formula	system	theory	remark	result
La2O3(0001) (hexagonal phase, clean surface)	Si atom (bonded to 3 C and Cl) of intact adsorbed SiMe3Cl, surface coverage 0.83 nm⁻²	HSE06 ΔSCF on r²SCAN+rVV10 geometries	not checked against measurements; at best metastable, as a reacted form is lower; a little less sure, as it converged slowly	Si 2p3/2 core-electron binding energy shift (ΔCEBE) from the Si site with 3 C and one Cl as bonded neighbours in an isolated SiMe3Cl molecule -0.45 eV
amorphous HfO2 with 6.7 F atoms/nm²	Si atom (bonded to 3 C and Cl) of intact adsorbed SiMe3Cl, surface coverage 0.84 nm⁻²	HSE06 ΔSCF on r²SCAN+rVV10 geometries	not checked against measurements; one small patch, and a learned potential made the glass; the surface is metastable, as it has a lower form	Si 2p3/2 core-electron binding energy shift (ΔCEBE) from the Si site with 3 C and one Cl as bonded neighbours in an isolated SiMe3Cl molecule 0.34 eV
bare Mo(110)	Si atom (bonded to 4 Mo of the surface) of reacted SiI4 (split into Si (on Mo) and 4 × I (on Mo)), coverage 0.89 per nm²	PBEsol ΔSCF on r²SCAN+rVV10 geometries	not checked against measurements; other products may be lower	XPS chemical shift of Si 2p3/2 vs. Si bonded to 4 I in SiI4(g) (adsorbate-free surface work function added) -5.50 eV
clean InP(110) slab	Si atom (in Cl5Si2; bonded to 3 Cl and Si) of reacted Si2Cl6 (split into Cl5Si2 (on P) and Cl (on In)), surface coverage 0.68 nm⁻²	r²SCAN ΔSCF on r²SCAN+rVV10 geometries	not checked against measurements; other products may be lower	Si 2p3/2 XPS chemical shift referenced to the Si atom bonded to Si and 3 Cl in the free Si2Cl6 molecule -1.26 eV; initial-state contribution to the Si 2p3/2 core-level shift relative to Si bonded to 3 Cl and Si in gas-phase Si2Cl6 0.17 eV; final-state contribution to the Si 2p3/2 core-level shift relative to Si bonded to 3 Cl and Si in gas-phase Si2Cl6 -1.43 eV
pristine am-Al2O3 surface	Si atom (in ClH2Si; bonded to 2 H and Cl, and to O of the surface) of reacted SiH2Cl2 (split into ClH2Si (on O) and Cl (on Al)), surface coverage 0.90 nm⁻²	PBEsol ΔSCF on r²SCAN+rVV10 geometries	not checked against measurements; one small patch, and a learned potential made the glass; other products may be lower	EB(Si 2p3/2) − EB(Si 2p3/2, Si bonded to 2 H and 2 Cl in SiH2Cl2 gas) -0.74 eV
clean TiN(100) slab	Si atom (in SiH3; bonded to 3 H, and to 2 Ti of the surface) of the adsorbed product of the step Si2H6 → SiH3* + SiH3*, surface coverage 0.86 nm⁻²	RPBE ΔSCF on r²SCAN+rVV10 geometries	not checked against measurements; the product may have lower forms	EB(Si 2p3/2) + Φ(adsorbate-free surface) − EB(Si 2p3/2, Si bonded to 3 H and Si in Si2H6 gas) -4.00 eV
Si0.5Ge0.5(100) with OH and H coadsorbed at the Si and Ge sites, respectively, of every dimer, on alternate sides of the row	Si atom (in SiH3; bonded to 3 H, and to O of the surface) of reacted Si2H6 (split into SiH3 (on Si) and H4OSi (with OH from the slab, with no bond to the surface)), surface coverage 0.82 nm⁻²	HSE06 ΔSCF on r²SCAN+rVV10 geometries	not checked against measurements; one random arrangement of the alloy; other products may be lower	Si 2p3/2 XPS chemical shift referenced to the Si atom bonded to Si and 3 H in the free Si2H6 molecule -0.02 eV
bare Pd(111)	Si atom (bonded to 2 N and 2 C) of intact adsorbed SiMe2(NMe2)2, coverage 0.95 per nm²	RPBE ΔSCF on r²SCAN+rVV10 geometries	not checked against measurements	core-level Si 2p3/2 binding-energy shift (relative to Si bonded to 2 N and 2 C in gaseous SiMe2(NMe2)2, after adding the adsorbate-free surface's work function) 0.66 eV